DFT-r2SCAN gives Fe4CoB2P (space group #140) a real part of the relative permittivity at 633 nm of 1.0.

r2SCAN with spin–orbit coupling gives CoCr(BO3)2 (space group #148) an orbital moment μL of Cr for spins parallel to [1 0.12 −0.03] of -0.023 μB and an orbital moment μL of Cr for spins parallel to [0.39 1 −0.04] of -0.023 μB.

DFT-r2SCAN predicts that the 193Ir Mössbauer spectrum of Cr2IrC (space group #194) has a QS(Ir) of -1.43 mm/s, a Vzz(Ir) of -9.27 ×10²¹ V/m² and an electric field gradient asymmetry η at the iridium nucleus of 0.06.

DFT-r2SCAN predicts that Zn2MnS3 (space group #9) has a √⟨u²⟩ per Cartesian component for Zn at 298 K of 0.108 Å, a √⟨u²⟩ per Cartesian component for Mn at 298 K of 0.109 Å and a √⟨u²⟩ per Cartesian component for S at 298 K of 0.097 Å.

HSE06 with spin–orbit coupling gives GaAsSb (37.5% Sb)/AlAsSb (18.75% Sb), (001) orientation, at the in-plane lattice constant of AlAs0.8125Sb0.1875 a conduction band lineup (AlAs0.8125Sb0.1875 measured from GaAs0.625Sb0.375) of 0.169 eV.

r2SCAN with spin–orbit coupling predicts that PtSiSb (space group #61) (remark: The undoped crystal's own electrons and holes change the coefficient by 10 μV/K or more up to 10¹⁸ per cm³ at 300 K, up to 10¹⁹ at 600 K and up to 10²⁰ at 900 K, and the second set's often at heavier doping and lower temperature too. Those values hang on the gap, and on giving electrons and holes the same relaxation time. HSE06 gives these bands a gap of 0.40 eV) has a Seebeck coefficient Sc of the undoped material at 900 K of 170 uV/K.

r2SCAN with HSE06 band edges gives a substitutional La impurity at the Ba site in BaHf2O5 (space group #12) (4i, frac. coords. 0.15 0 0.5, growth conditions minimizing the defect's E_form) (remark: further charges may be stable) an E_form at the VBM (q = +1) of -4.05 eV.

DFT-r2SCAN predicts that Cu2Al2Te3S (space group #5) has a refractive index for light polarized at θ = 75° from z and φ = 0° from x of 2.846 and a refractive index for light polarized at θ = 15° from z and φ = 180° from x of 2.856.

r2SCAN+U shifted to the HSE06 gap predicts that Tl2CuCo3F12 (space group #1) has a n(589 nm) of 1.40.

DFT-r2SCAN predicts that the 197Au Mössbauer spectrum of Mg3Au3Al2 (space group #193) has a QS(Au) of 0.29 mm/s, a Vzz(Au) of 2.64 ×10²¹ V/m² and an electric field gradient asymmetry η at the gold nucleus of 0.53.

HSE06 with spin–orbit coupling gives Cu2O (space group P21/m) an intrinsic Seebeck coefficient at 300 K of -380 uV/K, an intrinsic Seebeck coefficient at 600 K of -215 uV/K and an intrinsic Seebeck coefficient at 900 K of -158 uV/K.

DFT-r2SCAN predicts that MgOsO4 (space group Cmmm) has a Vzz(Os) of -8.78 ×10²¹ V/m² and an electric field gradient asymmetry η at the osmium nucleus of 0.22.

DFT-r2SCAN gives the 193Ir Mössbauer spectrum of SrIrAl4 (space group #51) a QS(Ir) of -1.31 mm/s, a Vzz(Ir) of -7.86 ×10²¹ V/m² and an electric field gradient asymmetry η at the iridium nucleus of 0.72.

r2SCAN+rVV10 gives La6PtBi2 (space group P-62m) a Vzz(Pt) of 24.4 ×10²¹ V/m², an electric field gradient asymmetry η at the platinum nucleus of 0.10 and an electric field gradient asymmetry η at the bismuth nucleus of 0.45.

DFT-HSE06 predicts that S on Tl's site in TlTaS3 (space group Pnma) (remark: further charges may be stable) has an E(+/3+) - E_VBM of 0.47 eV and an E_CBM - E(+/3+) of 0.62 eV.

DFT-r2SCAN predicts that CdS2O7 (space group #14) (at a temperature of 300 K) has a phonon thermal conductivity along the a axis of 1.2 W m-1 K-1 and a κ_lat (c axis) of 0.98 W m-1 K-1.